Computed values

## Sc6O (P-31m)
r²SCAN results
density of states within about 0.2 eV of the Fermi level: 1.436 states/eV per atom

## Pb2NiBa (Cmcm), uniaxial [100] strain of -0.5%
PBEsol results
density of states within about 0.2 eV of the Fermi level: 0.685 states/eV per atom
energy relative to the unstrained cell: 0.116 meV/atom
uniaxial stress, positive in tension: -0.275 GPa

## Pd7Sb (Fm-3m)
LDA results
density of states within about 0.2 eV of the Fermi level: 1.228 states/eV per atom

## YTiCu6 (Pmm2)
r²SCAN results
density of states within about 0.2 eV of the Fermi level: 0.598 states/eV per atom

## AgRb2F5 (P4/mmm), uniaxial [100] strain of -1%
LAK results
density of states within about 0.2 eV of the Fermi level: 0.620 states/eV per atom

## Ag3Pt (I4/mmm)
PBEsol results
density of states within about 0.2 eV of the Fermi level: 0.300 states/eV per atom
mean Fermi velocity: 8.963 10⁵ m/s
shear modulus (Hill average): 43.57 GPa
Young's modulus (Hill average): 119.4 GPa
elastic constant C11: 188.6 GPa
elastic constant C12: 130.2 GPa

## SnAg2Cu3 (Amm2), uniaxial [100] strain of +2.4%
PBEsol results
density of states within about 0.2 eV of the Fermi level: 0.292 states/eV per atom
energy relative to the unstrained cell: 1.796 meV/atom
uniaxial stress, positive in tension: 1.362 GPa

## ordered Sr0.25Ca0.75Mg (P4/mmm)
r²SCAN results
density of states within about 0.2 eV of the Fermi level: 0.802 states/eV per atom
shear modulus (Hill average): 16.52 GPa
Young's modulus (Hill average): 40.52 GPa
elastic constant C11: 53.99 GPa
elastic constant C12: 0.96 GPa
elastic constant C13: 19.21 GPa

## GeBi2Se2Te2 (R-3m)
LDA results
density of states within about 0.2 eV of the Fermi level: 0.380 states/eV per atom

## PbGe2C (P3m1), on the lattice of SnGe2C
vdW-DF2 results
density of states within about 0.2 eV of the Fermi level: 0.304 states/eV per atom

## CoCuNb (P63/mmc)
PBEsol results
density of states within about 0.2 eV of the Fermi level: 0.699 states/eV per atom

## WNi8 (I4/mmm)
HSE06 results
density of states within about 0.2 eV of the Fermi level: 0.552 states/eV per atom

## CaZn2As2 (P4/nmm)
HSE06 results
remark: doubtful
density of states within about 0.2 eV of the Fermi level: 0.203 states/eV per atom

## Pd3LaB (Pm-3m), cell parameters taken from YbPd3B
PBEsol results
remark: doubtful
density of states within about 0.2 eV of the Fermi level: 0.882 states/eV per atom

## RuIr8 (I4/mmm), +3% uniaxial strain along [100]
vdW-DF3-opt2 results
density of states within about 0.2 eV of the Fermi level: 0.894 states/eV per atom

## Al5N3As2 (R3m)
LDA (VWN) results
density of states within about 0.2 eV of the Fermi level: 0.260 states/eV per atom

## TiAsSe4 (P2/m), cell parameters taken from TiAsS4
rev-vdW-DF2 results
density of states within about 0.2 eV of the Fermi level: 0.418 states/eV per atom

## Ga4MgSr (P6/mmm)
vdW-DF-cx results
density of states within about 0.2 eV of the Fermi level: 0.443 states/eV per atom

## Cu3Ag5 (P2/m)
r2SCAN+SOC results
density of states within about 0.2 eV of the Fermi level: 0.298 states/eV per atom

## YNiAu4 (F-43m)
WC results
density of states within about 0.2 eV of the Fermi level: 0.675 states/eV per atom

## Cu2NF (I41/amd)
r²SCAN results
density of states within about 0.2 eV of the Fermi level: 0.800 states/eV per atom

## CuAg9 (C2/m), P = 16 GPa
PBEsol results
density of states within about 0.2 eV of the Fermi level: 0.237 states/eV per atom

## Ni4PtFe (Cmmm), (100) in-plane biaxial strain of +4.5%
r²SCAN results
density of states within about 0.2 eV of the Fermi level: 0.793 states/eV per atom
spin polarisation near the Fermi level: -62.06 %
largest spin moment on one atom: 3.276 μB
energy relative to the unstrained cell: 30.83 meV/atom
mean in-plane stress, positive in tension: 8.528 GPa

## Cd2ZnCo2La4 (Pm), (001) in-plane biaxial strain of +3%
PBEsol results
density of states within about 0.2 eV of the Fermi level: 0.811 states/eV per atom
energy relative to the unstrained cell: 8.460 meV/atom
mean in-plane stress, positive in tension: 1.976 GPa

## Sn3Ni2 (P-3m1)
LDA results
density of states within about 0.2 eV of the Fermi level: 0.536 states/eV per atom

## MgPtGa (P-6m2)
SCAN+rVV10 results
density of states within about 0.2 eV of the Fermi level: 0.304 states/eV per atom
mean Fermi velocity: 7.771 10⁵ m/s
energy relative to the I4mm structure: -55.61 meV/atom

## Ti5TaC4 (P3m1)
HSE12s results
density of states within about 0.2 eV of the Fermi level: 0.226 states/eV per atom
spin polarisation near the Fermi level: 3.41 %
largest spin moment on one atom: 0.374 μB

## WHf6Si (Pm-3)
r2SCAN+rVV10 results
density of states within about 0.2 eV of the Fermi level: 1.443 states/eV per atom

## PbMo3Nb3Ge (R3), uniaxial [0001] strain of +3%
r²SCAN results
density of states within about 0.2 eV of the Fermi level: 0.423 states/eV per atom
energy relative to the unstrained cell: 9.757 meV/atom
uniaxial stress, positive in tension: 6.065 GPa

## Mg2Y3Al (P-3m1)
vdW-DF-cx results
density of states within about 0.2 eV of the Fermi level: 0.965 states/eV per atom

## Ba2Pd3SiZn4 (C222)
r²SCAN results
density of states within about 0.2 eV of the Fermi level: 0.335 states/eV per atom

## Ta2Si (I4/mmm)
PBEsol results
density of states within about 0.2 eV of the Fermi level: 0.528 states/eV per atom
mean Fermi velocity: 5.223 10⁵ m/s
shear modulus (Hill average): 98.66 GPa
Young's modulus (Hill average): 255.6 GPa
elastic constant C11: 311.6 GPa
elastic constant C12: 160.1 GPa